{"compound": "HfCl4* on clean W2N(001) (tetragonal, β-Mo2N prototype)", "system": "adsorbed without dissociation, 0.68/nm²", "method": "rev-vdW-DF2", "remark": "the same calculation in r2SCAN+rVV10 missed its lab check; the surface is metastable, as it has a lower form", "E_slab+ads − E_slab − E_ads,free [eV]": -4.14}
{"compound": "nickel monoaluminide (NiAl)", "space_group": "Pm-3m", "system": "suspended (110)-oriented film, 0.2 nm in thickness,, 1-atom-thick layer", "method": "RPBE on rescaled r²SCAN geometries", "density of states at the Fermi level [states/(eV atom)]": 0.552}
{"compound": "cubic diamond (carbon)", "system": "C vacancy (VC), charge -2, spin 1, about C3v symmetry, nucleus: C with 4 C at 1.49 to 1.55 Å, 1.49 Å from the atom with the most spin, mean of 3 alike", "method": "r²SCAN on HSE06 geometries", "N↑ − N↓ in the atom's Voronoi cell [electrons]": -0.009}
{"compound": "SiH3OC(CH3)(CHC(CH3)(O)) adsorbed on Ir(111)", "method": "rev-vdW-DF2", "remark": "a lower, chelated state may have been missed", "nearest-neighbour O_ads–Ir_surf distance [Å]": 2.13, "nearest-neighbour C_ads–Ir_surf distance [Å]": 2.11, "maximum C-C bond length within the adsorbate [Å]": 1.51, "longest intra-adsorbate C-O bond length [Å]": 1.43, "internal O-Si bond length of the adsorbate [Å]": 1.70, "longest intra-adsorbate Si-H bond length [Å]": 1.50}
{"compound": "the gas-phase dissociative electron attachment e⁻ + GeMe3Cl → GeMe2Cl + CH3⁻", "method": "r²SCAN-D4//ωB97X-D3(BJ)", "remark": "not checked against measurements", "thermodynamic energy threshold E_thr at 0 K [eV]": 3.26}
{"compound": "amorphous InGaZnO_x (In/Ga/Zn molar ratio 3/1/1)", "system": "O atom (bonded to 2 In and 1 Ga; 2.73 Å from the defect) at an O vacancy (charge 0; the missing O was bonded to 3 In and 1 Ga; nearest metals In at 2.1 Å, In at 2.1 Å, Ga at 2.2 Å, In at 2.4 Å and In at 2.6 Å)", "method": "LAK on r²SCAN geometries", "remark": "such values missed their lab check; a learned potential made the glass; it may ionize in a larger cell; the sign means little, as η is near 1", "¹⁷O quadrupolar coupling constant C_Q [MHz]": -3.75}
{"compound": "In2O3 (amorphous)", "system": "O atom (neighbours In at 2.12 Å (which has 5 O), In at 2.15 Å (6 O), In at 2.19 Å (5 O), In at 2.20 Å (5 O)), non-defective cell, melt-quench realization 4, spectrum broadened by 1 eV, photon energies calibrated using the experimental ZnO peak", "method": "LAK with a full core hole on r²SCAN geometries", "remark": "such values missed their lab check; a learned potential made the glass", "O K-edge XANES onset energy at σ = 0.25 Mb [eV]": 531.83, "O K-edge XAS centroid (528–548 eV) [eV]": 538.54, "O K-edge NEXAFS peak position (1st of 2) [eV]": 533.6, "O K-edge absorption peak energy (2nd of 2 peaks) [eV]": 539.0}
{"compound": "alpha-quartz SiO2", "space_group": "P3221", "system": "Ga on Si's site next to P on Si's site, charge 0, atom: Ga with 4 O at 1.78 to 1.90 Å, part of the defect", "method": "DFT-r2SCAN", "ground-state Bader charge of Ga [e]": 2.01}
{"compound": "bare C54-TiSi2(001)", "system": "reaction MoO2Cl2 → MoO2Cl* + Cl* at a full inhibitor layer of acetic acid (bound by AcOH → C2H3O2* + H*; 3.2 per nm²), less one molecule per cell,, 1.57 nm² cell, gas at 10 Pa", "method": "transition-state theory on optB88-vdW//r²SCAN+rVV10", "remark": "not checked against measurements; the slab has a lower form; with estimated vibrations", "log k (base 10, k in s⁻¹) for the surface reaction from the adsorbed state at 400 °C": 12.7}
{"compound": "the reaction SiH2Cl2* → SiH2Cl* + Cl* on Si-terminated CoSi2(111) precovered with 6.3 CH2CHCH2 per nm²", "system": "1.12 nm² cell", "method": "r²SCAN+rVV10//rev-vdW-DF2", "remark": "the same calculation in rev-vdW-DF2 missed its lab check on clean surfaces' barriers; the layer rearranges into a higher form than its reference, and a lower one may exist; the search may have missed a lower arrangement of the layer; only an estimate, as no saddle converged", "energy of the activated complex relative to the reactant in the gas phase [eV]": 7.01}
{"compound": "a rearranged form of bare β-Ga2O3(010), after replacing 0.7 O per nm² by 2 Br each", "system": "1.37 nm² cell", "method": "RPBE//r²SCAN+rVV10", "remark": "a rebuilt layer, which a real surface needn't reach", "ΔE_vac vs. the unmodified surface (referenced to the potential deep in the slab) [eV]": -0.80}
{"compound": "amorphous InGaZnO_x (In/Ga/Zn molar ratio 2/1/2)", "system": "O atom (bonded to 2 In, 1 Ga and 1 Zn; 3.37 Å from the defect) at an O vacancy (charge 0; the missing O was bonded to 3 In and 1 Ga; nearest metals Ga at 1.8 Å, In at 2.0 Å, In at 2.4 Å, In at 2.5 Å and Ga at 3.5 Å)", "method": "DFT-r2SCAN", "remark": "not checked against measurements; a learned potential made the glass; with the core hole its sign may differ", "initial-state chemical shift of the O 1s binding energy from its mean in the defect-free film [eV]": 0.46, "initial-state O 1s core-level binding energy shift relative to the same atom in the defect-free structure [eV]": 0.09}